Computed values

HSE predicts that AlB₃As₄ in R3m, #160 has a computed smallest direct gap of 1.685 eV.